Simulation summary

| compound | symmetry | case | method | remark | conduction-band effective mass [m₀] |
|---|---|---|---|---|---|
| Li4Cd2Si2SeS5Te2 | P1 | - | EV93 | - | 0.31 |
| Al4As8GaIn3 | Pm, monoclinic | - | PBEsol | - | 0.05 |
| Al2BaPo4 | I422, tetragonal | - | r2SCAN | - | 0.28 |
| Pb4S2SeTe | R-3m, rhombohedral | - | HSE12 | doubtful | 0.16 |
| vanadium oxyphosphate | P4/nmm, tetragonal | - | TASK | - | 2.68 |
| Sr4Se3Te | I4/mmm | - | TASK | doubtful | 0.39 |
| CsRbMg2P2 | P4mm | - | PBEsol | - | 0.40 |
| Mo3Se4Te2 | Cm, monoclinic | - | vdW-DF2 | doubtful | 0.94 |
| PSYZn | R-3m, rhombohedral | - | LDA | doubtful | 0.17 |
| Al3AsInP3 | Pm, monoclinic | - | r2SCAN | - | 0.40 |
| HfS6SnTi | Cm, monoclinic | two-dimensional crystal, number of layers: 1 | r2SCAN | - | 0.59 |
| Br3ClLi8O2 | Amm2, orthorhombic | - | PBEsol+D3 | - | 0.42 |